Simulation summary

formula	symmetry	case	theory	remark	result
GaSb	F-43m, No. 216	in tension along [221], other stresses relaxed	r2SCAN	-	strain perpendicular to both the pulling direction and [1-10] at 1% axial extension -0.3 %; strain perpendicular to both the pulling direction and [1-10] at 2.5% axial extension -0.8 %; strain perpendicular to both the pulling direction and [1-10] at 5% axial extension -1.5 %; strain perpendicular to both the pulling direction and [1-10] at 7.5% axial extension -2.3 %; strain perpendicular to both the pulling direction and [1-10] at 10% axial extension -3.2 %; strain perpendicular to both the pulling direction and [1-10] at 12.5% axial extension -4.0 %
Ge	Fd-3m, No. 227	ordered alloy with Bi substituting for 1 of 16 Ge atoms, neutral Ge15Bi cell of symmetry F-43m, in tension along [111], other stresses relaxed	r2SCAN	-	ε_trans along [1-10] at ε_axial = +11.9% -1.9 %
BeSe	F-43m	in tension along [111], other stresses relaxed	r2SCAN	-	ε_trans along [1-10] at ε_axial = +13.8% -1.3 %; ε_trans along [1-10] at ε_axial = +15% -1.3 %
Ni	Fm-3m, No. 225	in tension along [211], other stresses relaxed	PBEsol	past the first instability in PBEsol	strain perpendicular to both the pulling direction and [01-1] at 10% axial extension -2.7 %; strain perpendicular to both the pulling direction and [01-1] at 12.5% axial extension -3.4 %; strain perpendicular to both the pulling direction and [01-1] at 15% axial extension -4.3 %; strain perpendicular to both the pulling direction and [01-1] at 17.5% axial extension -5.2 %; strain perpendicular to both the pulling direction and [01-1] at 20% axial extension -6.3 %; strain perpendicular to both the pulling direction and [01-1] at 22.5% axial extension -7.4 %
GaS	P63/mmc	β-GaS-type structure, in tension along [0001], other stresses relaxed	r²SCAN+rVV10	the structure may change to another form before the highest stress	strain perpendicular to both the pulling direction and [2-1-10] at 10% axial extension -0.2 %; strain perpendicular to both the pulling direction and [2-1-10] at 12.5% axial extension -0.2 %
NbAl3	I4/mmm, No. 139	D022 structure, in compression along [001], other stresses relaxed	r2SCAN	-	transverse strain along [100] at 0.8% compressive strain 0.1 %; transverse strain along [100] at 2% compressive strain 0.3 %; transverse strain along [100] at 4% compressive strain 0.7 %; transverse strain along [100] at 6% compressive strain 1.1 %; transverse strain along [100] at 8% compressive strain 1.6 %; transverse strain along [100] at 10% compressive strain 2.3 %
Pd2Si	P-62m, No. 189	Fe2P-type structure, in tension along [10-10], other stresses relaxed	r2SCAN	-	strain perpendicular to both the pulling direction and [-12-10] at 1% axial extension -0.5 %; strain perpendicular to both the pulling direction and [-12-10] at 2.5% axial extension -1.4 %
Al3Sc	Pm-3m, No. 221	L12 structure, under a constant hydrostatic pressure of 8 GPa, in tension along [100], other stresses relaxed, stress and strain counted from the hydrostatic state	r2SCAN	past the first instability in r2SCAN	ε_trans along [010] at ε_axial = +17.5% -2.8 %; ε_trans along [010] at ε_axial = +20% -3.1 %; ε_trans along [010] at ε_axial = +22.5% -3.3 %; ε_trans along [010] at ε_axial = +25% -3.5 %; ε_trans along [010] at ε_axial = +27.5% -3.8 %; ε_trans along [010] at ε_axial = +30% -4.1 %
RuSi	Pm-3m, No. 221	under a constant hydrostatic tension of 2 GPa, in tension along [111], other stresses relaxed, stress and strain counted from the hydrostatic state	r2SCAN	past the first instability in r2SCAN	strain perpendicular to both the pulling direction and [1-10] at 22.5% axial extension -5.6 %; strain perpendicular to both the pulling direction and [1-10] at 25% axial extension -6.2 %; strain perpendicular to both the pulling direction and [1-10] at 27.5% axial extension -6.7 %; strain perpendicular to both the pulling direction and [1-10] at 30% axial extension -7.2 %; strain perpendicular to both the pulling direction and [1-10] at 32.5% axial extension -7.7 %
NiGe	Pnma	MnP-type structure, axes b < a < c, in tension along [100], other stresses relaxed	r2SCAN	-	ε_trans along [010] at ε_axial = +1% -0.6 %; ε_trans along [010] at ε_axial = +2.5% -1.8 %; ε_trans along [010] at ε_axial = +5% -3.8 %; ε_trans along [010] at ε_axial = +7.5% -5.8 %; ε_trans along [010] at ε_axial = +10% -7.9 %; ε_trans along [010] at ε_axial = +12.5% -9.9 %
W	Im-3m	ordered alloy with Pt on 1 of 16 W sites, neutral W15Pt cell of symmetry Pm-3m, in tension along [100], other stresses relaxed	r2SCAN	-	ε_trans along [010] at ε_axial = +1% -0.3 %; ε_trans along [010] at ε_axial = +2.5% -0.8 %; ε_trans along [010] at ε_axial = +5% -1.5 %; ε_trans along [010] at ε_axial = +7.5% -2.3 %; ε_trans along [010] at ε_axial = +10% -3.2 %; ε_trans along [010] at ε_axial = +12.5% -4.1 %